{"compound": "amorphous indium gallium zinc oxide with an atomic ratio of In:Ga:Zn = 2:1:2", "system": "In atom (bonded to 6 O; 3.56 Å from the defect) at an O vacancy holding one H (charge +1; as H on metal; the missing O was bonded to 1 In, 1 Ga and 2 Zn; nearest metals Zn at 2.0 Å, Zn at 2.0 Å, Ga at 2.2 Å, In at 2.9 Å and Zn at 3.1 Å)", "method": "r2SCAN", "remark": "such values missed their lab check, which had only other elements; a learned potential made the glass; includes a lasting rearrangement of the glass", "¹¹⁵In NMR quadrupolar coupling parameter C_Q [MHz]": 232, "quadrupolar asymmetry": 0.50}
{"compound": "In-Zn-O in the amorphous phase (In:Zn at. ratio 5:1)", "system": "In atom (bonded to 4 O; 3.46 Å from the defect) at an O vacancy (charge 0; the missing O was bonded to 4 In; nearest metals In at 2.0 Å, In at 2.1 Å, In at 2.3 Å, In at 2.4 Å and In at 3.5 Å)", "method": "LAK on r2SCAN geometries", "remark": "such values missed their lab check, which had only other elements; a learned potential made the glass; it may ionize in a larger cell", "¹¹⁵In NMR quadrupolar coupling parameter C_Q [MHz]": 290}
{"compound": "low-density amorphous structure of InGaZnO4 at 5.24 grams per cubic centimetre", "system": "In atom (bonded to 6 O at 2.04 to 2.44 Å), defect-free, melt-quenched sample 4", "method": "LAK on r2SCAN geometries", "remark": "such values missed their lab check, which had only other elements; a learned potential made the glass; the sign means little, as η is near 1", "¹¹⁵In NMR quadrupolar coupling parameter C_Q [MHz]": 333}
{"compound": "In-Zn-O in the amorphous phase (In:Zn at. ratio 1:3)", "system": "In atom (bonded to 6 O at 2.12 to 2.30 Å) (the higher in coupling of 2 such), defect-free, melt-quenched sample 3", "method": "HSE06 on r2SCAN geometries", "remark": "such values missed their lab check, which had only other elements; a learned potential made the glass", "¹¹⁵In NMR quadrupolar coupling parameter C_Q [MHz]": 167}
{"compound": "amorphous In-Ga-Zn oxide (In:Ga:Zn = 1:1:4)", "system": "In atom (bonded to 6 O at 2.06 to 2.34 Å), defect-free, quenched sample 4", "method": "LAK on r2SCAN geometries", "remark": "such values missed their lab check, which had only other elements; a learned potential made the glass", "¹¹⁵In NMR quadrupolar coupling parameter C_Q [MHz]": -249}
{"compound": "In-Ga-O in the amorphous phase (In:Ga at. ratio 2:1)", "system": "In atom (bonded to 6 O; 3.35 Å from the defect) at interstitial H (charge -1; as H on metal; nearest metals Ga at 1.8 Å, In at 1.8 Å, In at 2.9 Å, Ga at 3.0 Å and Ga at 3.3 Å)", "method": "r2SCAN", "remark": "such values missed their lab check, which had only other elements; a learned potential made the glass; usually not the lowest form at this charge", "¹¹⁵In NMR quadrupolar coupling parameter C_Q [MHz]": 186, "quadrupolar asymmetry": 0.45}
{"compound": "amorphous indium gallium zinc oxide with an atomic ratio of In:Ga:Zn = 3:1:1", "system": "In atom (bonded to 5 O at 2.07 to 2.16 Å), defect-free, melt-quenched sample 1", "method": "LAK on r2SCAN geometries", "remark": "such values missed their lab check, which had only other elements; a learned potential made the glass", "¹¹⁵In NMR quadrupolar coupling parameter C_Q [MHz]": 165}
{"compound": "In-Ga-O in the amorphous phase (In:Ga at. ratio 3:1)", "system": "In atom (bonded to 6 O; 3.68 Å from the defect) at interstitial H (charge -1; as H on metal; nearest metals In at 1.8 Å, In at 2.0 Å, Ga at 2.4 Å, In at 2.9 Å and In at 3.5 Å)", "method": "LAK on r2SCAN geometries", "remark": "such values missed their lab check, which had only other elements; a learned potential made the glass; usually not the lowest form at this charge; includes a lasting rearrangement of the glass", "¹¹⁵In NMR quadrupolar coupling parameter C_Q [MHz]": 111}